PBE+U predicts that orthorhombic CsAg3Co4F12 (Amm2, #38) has a formation energy per atom of -2.04 eV per atom. MACE-MPA-0 (machine-learned potential) gives trigonal Cd4SSeTe2 (P3m1, #156) ((0001) biaxial strain, ε = +1.5%) a volume per atom of 33.1 Å³ per atom.